DFT results

1. orthorhombic CsSrCl₃ (Cmcm), biaxially strained by +0.75% in the (100) plane: PBEsol+D3(BJ) (remark: doubtful: it relaxed to a cell whose proportions differ from the given one's by over 8%) average electron effective mass 0.67 m₀
2. Ca2Zn3Se2Te3 (R3m): DFT-PBE average electron effective mass 0.14 m₀